First-principles data

Within PET-OMat-S (machine-learned potential), La4NiOS6 [P63mc, No. 186] (remark: without LO-TO splitting) is found to have a highest Γ-point phonon frequency of 362 cm^-1. Sc2BN3 [P-3m1, No. 164] was studied in MACE-MPA-0 (machine-learned potential) (remark: without LO-TO splitting), where its highest Γ-point phonon frequency equals 680 cm^-1. Within r2SCAN, Sc5Al3N8 [R-3m] (-4.5% uniaxial strain along [1-100]) is found to have a mean atomic volume of 10.0 Å³ per atom. Within MACE-MPA-0 (machine-learned potential), TaMo2 [P-3m1, No. 164] is found to have a lowest q = 0 optical phonon frequency ν_opt (minus sign if imaginary) of 151.3 cm^-1.